With Boltzmann equation in the hybrid HSE06, we obtain for AgCd₂InS₄ (#8) a proportion of lattice thermal conductivity due to interband phonon tunnelling at room temperature (Boltzmann transport, HSE06) of 4.21 %, an anisotropy factor κ_lat(max)/κ_lat(min) at room temperature from the BTE with the HSE06 hybrid functional of 1.36, a smallest principal value of the HSE06 BTE lattice thermal conductivity tensor at room temperature of 1.95 W/mK, a mean relative phonon linewidth at room temperature (BTE, HSE06) of 2.35 % and an average lattice thermal conductivity at room temperature (HSE06) of 2.22 W/mK.
Calculations on lithiowodginite (LiTa₃O₈) with Boltzmann equation in the hybrid HSE06 yield a proportion of lattice thermal conductivity due to interband phonon tunnelling at room temperature (Boltzmann transport, HSE06) of 19.56 %, an anisotropy factor κ_lat(max)/κ_lat(min) at room temperature from the BTE with the HSE06 hybrid functional of 1.36, a smallest principal value of the HSE06 BTE lattice thermal conductivity tensor at room temperature of 2.52 W/mK, a mean relative phonon linewidth at room temperature (BTE, HSE06) of 4.15 % and an average lattice thermal conductivity at room temperature (HSE06) of 2.82 W/mK.
Calculations on Zn2GeSiN4 (Pmn21) with Boltzmann equation in the hybrid HSE06 yield a proportion of lattice thermal conductivity due to interband phonon tunnelling at room temperature (Boltzmann transport, HSE06) of 0.33 %, an anisotropy factor κ_lat(max)/κ_lat(min) at room temperature from the BTE with the HSE06 hybrid functional of 1.26, a phonon thermal conductivity κph at room temperature in the direction of poorest heat conduction, calculated with HSE06 of 50.6 W/mK, a mean relative phonon linewidth at room temperature (BTE, HSE06) of 0.56 % and a direction-averaged lattice thermal conductivity κ_lat at room temperature from the HSE06 phonon BTE of 58.43 W/mK.
Calculations on Mg₂CdZnO₄ (#121) with Boltzmann equation in the hybrid HSE06 yield a proportion of lattice thermal conductivity due to interband phonon tunnelling at room temperature (Boltzmann transport, HSE06) of 0.97 %, an anisotropy factor κ_lat(max)/κ_lat(min) at room temperature from the BTE with the HSE06 hybrid functional of 1.68, a smallest principal value of the HSE06 BTE lattice thermal conductivity tensor at room temperature of 16.63 W/mK, a mean relative phonon linewidth at room temperature (BTE, HSE06) of 0.86 % and an average lattice thermal conductivity at room temperature (HSE06) of 24.2 W/mK.
Calculations on Sr2LuBiO6 (P21/c) with Boltzmann equation in the hybrid HSE06 yield a proportion of lattice thermal conductivity due to interband phonon tunnelling at room temperature (Boltzmann transport, HSE06) of 10.88 %, an anisotropy factor κ_lat(max)/κ_lat(min) at room temperature from the BTE with the HSE06 hybrid functional of 1.09, a phonon thermal conductivity κph at room temperature in the direction of poorest heat conduction, calculated with HSE06 of 3.69 W/mK, a mean relative phonon linewidth at room temperature (BTE, HSE06) of 2.85 % and a direction-averaged lattice thermal conductivity κ_lat at room temperature from the HSE06 phonon BTE of 3.81 W/mK.
Calculations on AgZn₂AlS₄ (#121) with Boltzmann equation in the hybrid HSE06 yield a proportion of lattice thermal conductivity due to interband phonon tunnelling at room temperature (Boltzmann transport, HSE06) of 1.82 %, an anisotropy factor κ_lat(max)/κ_lat(min) at room temperature from the BTE with the HSE06 hybrid functional of 1.36, a smallest principal value of the HSE06 BTE lattice thermal conductivity tensor at room temperature of 4.12 W/mK, a mean relative phonon linewidth at room temperature (BTE, HSE06) of 2.12 % and an average lattice thermal conductivity at room temperature (HSE06) of 5.11 W/mK.
With Boltzmann equation in the hybrid HSE06, we obtain for ordered Cd₀.₈Zn₀.₂S (#160) a proportion of lattice thermal conductivity due to interband phonon tunnelling at room temperature (Boltzmann transport, HSE06) of 1.32 %, an anisotropy factor κ_lat(max)/κ_lat(min) at room temperature from the BTE with the HSE06 hybrid functional of 1.07, a smallest principal value of the HSE06 BTE lattice thermal conductivity tensor at room temperature of 9.32 W/mK, a mean relative phonon linewidth at room temperature (HSE06) of 1.4 % and a direction-averaged lattice thermal conductivity κ_lat at room temperature from the HSE06 phonon BTE of 9.74 W/mK.
Calculations on PbHf(BO₃)₂ (#148) with Boltzmann equation in the hybrid HSE06 yield a proportion of lattice thermal conductivity due to interband phonon tunnelling at room temperature (Boltzmann transport, HSE06) of 12.99 %, an anisotropy factor κ_lat(max)/κ_lat(min) at room temperature from the BTE with the HSE06 hybrid functional of 1.62, a smallest principal value of the HSE06 BTE lattice thermal conductivity tensor at room temperature of 1.53 W/mK, a mean relative phonon linewidth at room temperature (HSE06) of 3.4 % and an average lattice thermal conductivity at room temperature (HSE06) of 2.16 W/mK.
Calculations on corundum-type Mg₄Ta₂O₉ with Boltzmann equation in the hybrid HSE06 yield a proportion of lattice thermal conductivity due to interband phonon tunnelling at room temperature (Boltzmann transport, HSE06) of 7.64 %, an anisotropy factor κ_lat(max)/κ_lat(min) at room temperature from the BTE with the HSE06 hybrid functional of 1.16, a smallest principal value of the HSE06 BTE lattice thermal conductivity tensor at room temperature of 6.86 W/mK, a mean relative phonon linewidth at room temperature (BTE, HSE06) of 1.73 % and an average lattice thermal conductivity at room temperature (HSE06) of 7.22 W/mK.
With Boltzmann equation in the hybrid HSE06, we obtain for Mg₂ZnN₂ (#139) a proportion of lattice thermal conductivity due to interband phonon tunnelling at room temperature (Boltzmann transport, HSE06) of 1.72 %, an anisotropy factor κ_lat(max)/κ_lat(min) at room temperature from the BTE with the HSE06 hybrid functional of 1.25, a phonon thermal conductivity κph at room temperature in the direction of poorest heat conduction, calculated with HSE06 of 15.2 W/mK, a mean relative phonon linewidth at room temperature (BTE, HSE06) of 1.68 % and a direction-averaged lattice thermal conductivity κ_lat at room temperature from the HSE06 phonon BTE of 16.48 W/mK.
Calculations on GaAl₂N₃ (#8) with Boltzmann equation in the hybrid HSE06 yield a proportion of lattice thermal conductivity due to interband phonon tunnelling at room temperature (Boltzmann transport, HSE06) of 0.10 %, an anisotropy factor κ_lat(max)/κ_lat(min) at room temperature from the BTE with the HSE06 hybrid functional of 1.48, a smallest principal value of the HSE06 BTE lattice thermal conductivity tensor at room temperature of 104.60 W/mK, a mean relative phonon linewidth at room temperature (BTE, HSE06) of 0.27 %, a direction-averaged lattice thermal conductivity κ_lat at room temperature from the HSE06 phonon BTE of 129.22 W/mK and a directionally averaged HSE06 κL at room temperature with 20 nm grains of 14.5 W/mK.
With Boltzmann equation in the hybrid HSE06, we obtain for Cd3BeSe4 (I-42m) a proportion of lattice thermal conductivity due to interband phonon tunnelling at room temperature (Boltzmann transport, HSE06) of 1.72 %, an anisotropy factor κ_lat(max)/κ_lat(min) at room temperature from the BTE with the HSE06 hybrid functional of 1.10, a smallest principal value of the HSE06 BTE lattice thermal conductivity tensor at room temperature of 5.32 W/mK, a mean relative phonon linewidth at room temperature (BTE, HSE06) of 1.00 % and an average lattice thermal conductivity at room temperature (HSE06) of 5.66 W/mK.